First-principles data

RPBE//r²SCAN+rVV10 run on hydroxylated α-Al2O3(0001), with 15.3 bridging OH per nm², reaction O-H* + O-MoF5* → (O)2MoF4* + HF (later ligand exchange; following O-H* + MoF6 → O-MoF5* + HF; the grafted Mo is bonded to one O of the surface), 1.37 nm² cell (remark: not checked against measurements) finished: overall reaction energy, products separated = 1.05 eV, best-site reaction energy, products separated = 0.76 eV, pre-desorption reaction energy (to adsorbed products) = 0.72 eV, desorption energy of the gas-phase product = 0.34 eV
HSE06 run on Be-Ge co-doped wurtzite AlN with 25% Be and 25% Ge on the cation sites, cell and ions relaxed to zero stress, one Al24Be12Ge12N48 SQS cell, single ferroelectric domain (remark: the same calculation in r2SCAN+rVV10 missed its lab check) finished: d33 piezoelectric coefficient = 3.1 pm/V, d31 piezoelectric coefficient = -1.2 pm/V, d15 piezoelectric coefficient = -1.6 pm/V, d33,f with in-plane substrate clamping, along c = 2.46 pm/V
HSE06 on r²SCAN geometries run on Ga2O3 in the amorphous phase, Ga atom (bonded to 4 O; to 5 O without the defect; 3.61 Å from the defect) at an O vacancy holding two H (charge 0; as two H on metals; the missing O was bonded to 3 Ga; nearest metals Ga at 1.8 Å, Ga at 1.8 Å, Ga at 2.5 Å, Ga at 3.1 Å and Ga at 3.5 Å) (remark: such values missed their lab check; a learned potential made the glass) finished: ⁷¹Ga quadrupolar coupling constant C_Q = 11.7 MHz
transition-state theory on r²SCAN-D4//ωB97M-V run on gas-phase reaction Bi(iPr)3 → BiH(iPr)2 + propene (remark: not checked against measurements) finished: base-10 logarithm of the high-pressure limiting rate constant (in s⁻¹) at 200 °C = -8.3, base-10 logarithm of the high-pressure limiting rate constant (in s⁻¹) at 300 °C = -4.4, base-10 logarithm of the high-pressure limiting rate constant (in s⁻¹) at 400 °C = -1.7
ωB97X-D3(BJ) run on gaseous AlF3(C2H4)⁺, doublet, in loosely held pieces, cation of: (ethylene)trifluoroaluminium finished: Al partial atomic charge (Hirshfeld) = 0.93 e, lowest Hirshfeld partial charge on any F atom = -0.25 e, highest net charge on an individual fluorine atom from Hirshfeld population analysis = -0.23 e, spin population (Hirshfeld) of the aluminum atom = 0.01, lowest integrated spin density on a single F atom (Hirshfeld partitioning) = 0.00, maximum Hirshfeld spin population on a single F atom = 0.04
r²SCAN + a Boltzmann size-effect model run on L12 ScIr3 in Pm-3m, (111) single crystal, in-plane transport perpendicular to [10-1], fully diffuse surface scattering (p = 0) (remark: not checked against measurements; its bulk resistivity comes from a calculation that missed its lab check) finished: 295 K resistivity of a square nanowire, 5 nm × 5 nm cross-section = 34.3 μΩ-cm, 295 K resistivity of a square nanowire, 10 nm × 10 nm cross-section = 27.6 μΩ-cm, 295 K resistivity of a square nanowire, 20 nm × 20 nm cross-section = 24.3 μΩ-cm
LAK on r²SCAN geometries run on InGaZnO4 (amorphous, low density, 5.24 g/cm³), O atom (bonded to 1 In and 2 Ga; to 2 In and 2 Ga without the defect; 3.15 Å from the defect) at an O vacancy (charge +2; the missing O was bonded to 2 In and 2 Zn; nearest metals Zn at 2.3 Å, In at 2.5 Å, Zn at 3.1 Å, Ga at 3.3 Å and In at 3.3 Å) (remark: such values missed their lab check; a learned potential made the glass) finished: C_Q(¹⁷O) = 2.81 MHz
PBEsol run on indium phosphide (InP) in F-43m, sheared along [11-2] on (111), cell otherwise free to relax (remark: not checked against measurements) finished: critical engineering shear strain at the stress peak = 31.5 %
DD-PBE0 on r²SCAN geometries run on an extra Cu atom in amorphous SiO2 of ordinary density, built by bond switching, charge 0, mean over cells (remark: not checked against measurements; the glass is a bond-switching model) finished: migration energy barrier to a distance of 10 Å, referenced to the lowest site = 0.52 eV
r²SCAN+rVV10 run on LiNbO3 (space group R3c), 180° domain boundary on (10-10), X wall, -2% biaxial strain perpendicular to the polar axis finished: tanh-profile domain wall width, 2ξ = 1.9 Å
r²SCAN+rVV10 run on pristine (101) facet of anatase TiO2, surface Ti atom (bonded to 5 O, and to O of the adsorbate; 0.7 Å below the adsorbate-free surface's top heavy atom) beside intact adsorbed MeOH, coverage 0.86 × 10¹⁴ cm⁻² finished: min. Ti-O bond distance = 1.82 Å, maximum Ti–O bond length = 2.06 Å, surface–adsorbate Ti–O bond length = 2.20 Å
RPBE on rescaled PBEsol geometries run on ruthenium (Ru) in P6_3/mmc, close-packed step edges (alternating A/B) on the (0001) face, 1 ML high, unreconstructed (remark: the same calculation in r2SCAN+rVV10 missed its lab check; not converged with the slab's thickness or the k-mesh) finished: isolated-step energy per unit length (extrapolated from terrace widths of 4.7 to 14.0 Å) = 185.3 meV/Å
r2SCAN run on carbon at a Σ = 17 (410)[001] symmetrical tilt boundary in an fcc copper bicrystal, interstitial site of lowest energy, 1 impurity atom per 0.79 nm² (remark: this method missed its lab check) finished: solute trapping energy relative to an interstitial site in bulk Cu, negative if trapped = -1.00 eV
rev-vdW-DF2//r²SCAN+rVV10 run on Re(0001) with its terrace covered by 1.0 F per nm², etch step *ReF3 + *F → ReF4(g) (the Re is an adatom, and takes F from the terrace), periodic surface cell, 1.05 nm² in area (remark: not checked against measurements; a higher saddle may lie on the way; the open-shell product is less sure) finished: highest overall barrier between any state and a later state, with the desorption step counted = 4.23 eV
r²SCAN+rVV10 run on 2H-molybdenum diselenide, Se-site P (P_{Se}) finished: net atomic charge of P from Bader analysis, defect charge state 0 = -0.53 e, net atomic charge of P from Bader analysis, defect charge state -1 = -0.58 e
r2SCAN run on amorphous In-Ga-Zn oxide (In:Ga:Zn = 1:2:1), In atom (bonded to 5 O; to 4 O without the defect; 3.92 Å from the defect) at an O vacancy holding one H (charge -1; as H on metal; the missing O was bonded to 2 In and 1 Ga; nearest metals Ga at 1.6 Å, In at 1.9 Å, In at 2.3 Å, In at 3.2 Å and Zn at 3.3 Å) (remark: such values missed their lab check, which had only other elements; a learned potential made the glass; metals trap two of the electrons, and in HSE06 such forms are almost never as stable as charge +1) finished: ¹¹⁵In quadrupolar coupling constant C_Q = -414 MHz, η_Q = 0.83